Simulation summary

With r2SCAN+rVV10, we obtain for the etch step *TiF + HCl(g) → *TiF-Cl + H (on 1 O) (HCl splitting its H-Cl bond) on fluorinated anatase TiO2(001) with 4.7 terminal F per nm² (cell area 1.28 nm²) (remark: the saddle covers only a later part of the step) a Ti-Cl distance at the transition state (a bond that the reaction forms) of 2.60 Å, a Cl-H distance at the transition state (a bond that the reaction breaks) of 1.38 Å and a lower bound on the transition state's imaginary frequency of 306 cm-1.